Calculated properties

We ran DFT-r2SCAN on an O atom (bonded to 2 In, 1 Ga and 1 Zn; 3.10 Å from the defect) at interstitial H (charge +1; as a hydroxyl; nearest metals Zn at 2.2 Å, Zn at 2.4 Å, In at 2.5 Å, Ga at 2.7 Å and Ga at 2.8 Å) in amorphous InGaZnO4 (remark: not checked against measurements; a learned potential made the glass; without the cell's charged background, about 0.2 eV higher per unit of positive charge; with the core hole its sign may differ) and found that its initial-state contribution to the O 1s binding energy shift from the average over O atoms in the defect-free film is 0.25 eV and its ΔEB(O 1s, initial state) with respect to the same site in the defect-free cell is -0.19 eV. When Mo(C6H6)2 adsorbed on a full inhibitor layer of acetic acid (bound by AcOH → C2H3O* + O* + ½ H2; 3.9 per nm²) on bare Mo(110) surface (surface cell area 1.54 nm²) is calculated with transition-state theory on r2SCAN+rVV10 (remark: not checked against measurements; a structure isn't fully relaxed; with estimated vibrations), the Arrhenius desorption activation energy of the intact molecule at 250 °C is 1.09 eV, the log10 of the frequency factor for molecular desorption in s⁻¹ at 250 °C is 16.4, the lg(k_des/s⁻¹), molecular desorption, T = 150 °C is 3.4, the lg(k_des/s⁻¹), molecular desorption, T = 250 °C is 5.9 and the lg(k_des/s⁻¹), molecular desorption, T = 350 °C is 7.6. We ran DFT-HSE06 on Sr on In's site in zinc-blende InP (F-43m) (with the pure elements as reservoirs) (remark: not checked against measurements) and found that its defect formation energy at mid-gap is 0.41 eV, its favored charge state for the Fermi level at the gap center is -1 e, its formation energy at the VBM for charge state +1 is 0.69 eV, its formation energy at the VBM for charge state 0 is 0.90 eV and its formation energy at the VBM for charge state -1 is 1.12 eV. We ran r2SCAN+rVV10 on N/Ge(100), coverage 1.6 N nm⁻², adsorbed on the clean p(2×2) buckled-dimer reconstruction (1.28 nm² supercell) (remark: a rebuilt layer, which a real surface needn't reach) and found that its avg. Bader partial charge prior to modification, surface Ge binding 1 added N is 0.02 e, its mean Bader charge of surface Ge bonded to 1 added N, after modification is 0.57 e, its mean Ge–Ge back-bond length before modification, for back bonds that stay intact, surface Ge bonded to 1 of the added N is 2.512 angstrom and its mean Ge–Ge back-bond length after modification, intact back bonds of surface Ge bonded to 1 added N is 2.504 angstrom. When an O atom (bonded to 3 In and 1 Ga; to 4 In without the defect; 3.76 Å from the defect) at an O vacancy (charge +2; the missing O was bonded to 3 In and 1 Ga; nearest metals Ga at 1.9 Å, In at 2.3 Å, In at 2.5 Å, In at 2.5 Å and In at 3.4 Å) in a-In-Ga-O (cation ratio In:Ga = 3:1) is calculated with HSE06 on r2SCAN geometries (remark: such values missed their lab check; a learned potential made the glass; includes a lasting rearrangement of the glass), the ¹⁷O C_Q is 3.80 MHz. We ran DFT-r2SCAN on C at the (20-21)[1-210] symmetric tilt grain boundary of hcp Ru (most favorable interstitial site, 1 solute per 0.72 nm² of boundary) (remark: this method missed its lab check) and found that its solute trapping energy relative to an interstitial site in bulk Ru, negative if trapped is -1.26 eV. When a C atom (in C4H10Al; bonded to 2 H, C and Al; C-C 1.54 Å, C-Al 1.97 Å) of the adsorbed product of the step O-H* + AlEt3 → O-AlEt2* + C2H6 on SiO₂(101) (α-cristobalite, single SiOH: 4.9 nm⁻²) (areal coverage of 0.61 per square nanometer) is calculated with PBEsol ΔSCF on r2SCAN+rVV10 geometries (remark: not checked against measurements; the product may have lower forms), the C 1s binding energy minus that of C with bonds to 2 H, C and Al in triethylaluminium vapour is -0.40 eV. We ran r2SCAN+rVV10 on isolated nickel adatom on an unsupported 2H-WS₂ monolayer (remark: not checked against measurements) and found that its neutral-state formation energy with face-centred cubic nickel as the reference phase is 1.85 eV.